Calculations on an O atom (bonded to 1 In, 1 Ga and 2 Zn; 3.71 Å from the defect) at interstitial H (charge +1; as a hydroxyl; nearest metals In at 2.6 Å, In at 2.7 Å, In at 2.8 Å, In at 2.9 Å and Ga at 3.1 Å) in amorphous In-Ga-Zn oxide (In:Ga:Zn = 4:2:3) with r2SCAN meta-GGA (remark: not checked against measurements; a learned potential made the glass; without the cell's charged background, about 0.2 eV higher per unit of positive charge; with the core hole its sign may differ) yield an initial-state O 1s binding-energy shift (relative to its element's mean in the defect-free film) of 0.39 eV and an initial-state O 1s binding-energy shift (relative to the same atom without the defect) of 0.03 eV.

Calculations on the aqueous cleavage of the In-O bond of In(OH)2(H2O)-OIn(OH)2(H2O) (a cluster model of In2O3) by F⁻ (3 further explicit waters, etchant at 1 mol/L, a path on which the metal first binds the new group) with LC-ωPBE-D3(BJ)/SMD//B3LYP-D4 (remark: this method missed its lab check; the metal has fewer neighbors than in many solids, so may react far more easily than its film; the metal may hold too few waters; ωB97M-V's barriers on metals are below measured ones; forms with a further bridge, which can be much lower, were left out) yield a Gibbs energy barrier at 25 °C (largest rise from the reactants or any minimum reached first) of 35.8 kJ/mol and a log10 of the Eyring rate per bond in s⁻¹ (25 °C, 1 mol/L of etchant) of 6.5.